First-principles data

When trigonal SnBi4Te7 (space group #164) ((0001) plane strained biaxially by -1.5%) is calculated with rev-vdW-DF2, the volume per atom is 34 Å^3/atom.

When hcp Au (space group P63/mmc) (+1.6% biaxial strain in the (11-20) plane, other dimensions held) is calculated with PBE (remark: without LO-TO splitting), the highest-frequency Γ mode without LO–TO splitting is 117 1/cm.

When monoclinic Sc4Ga3N7 (space group #12) is calculated with r2SCAN, the density is 5.458 g/cm3, the mean nearest-neighbor separation is 2.099 Å, the a is 10.35 Å, the lattice parameter b is 3.142 Å, the lattice constant c is 9.150 Å and the lattice angle β of the conventional cell is 94.90 deg.

We ran PBE on tetragonal Fe2Si5 (space group #123) ((001) plane strained biaxially by -3%) and found that its volume per atom is 13 Å^3/atom.

When orthorhombic MgSnTa2O8 (space group #38) is calculated with PBE, the effective mass of electrons is 1.04 m_0.

When tetragonal SiGe5N8 (space group #82) ((001) plane strained biaxially by +2%) is calculated with PBE, the volume per atom is 11 Å^3/atom.

We ran SevenNet-l3i5 (machine-learned potential) on trigonal CoRu2Si6 (space group #164) and found that its volume per atom is 14 Å^3/atom.

We ran PW91 on CoNi3Si2 (space group P-3m1) and found that its calculated energy gap is 0.0 eV.

When cubic NaTaO3 (space group #221) ((001) plane strained biaxially by +2%) is calculated with PBEsol (remark: doubtful), the direction-averaged hole mass mh (harmonic mean) is 1.642 m_0.

When trigonal ZnSiN2 (space group #156) ((11-20) plane strained biaxially by +1%) is calculated with SCAN, the calculated energy gap is 0.8 eV.

When tetragonal SrHfSb2S2 (space group #99) is calculated with PET-OMAD-S (machine-learned potential), the volume per atom is 24 Å^3/atom.

When cubic NaH (space group #225) (under biaxial strain of +1% in the (001) plane, other dimensions fixed) is calculated with PBEsol, the mean nearest-neighbor separation is 2.397 Å, the d_min(H–first shell) is 2.397 Å and the maximum first-shell H–neighbour separation r_max is 2.421 Å.